Simulation summary

Task: estimate the PBEsol result for LaBiAl2O6 (No. 125).
Answer: E − E(I-42m ordering) 4.255 meV per atom and harmonic average of the effective mass of holes over crystal directions 1.013 m0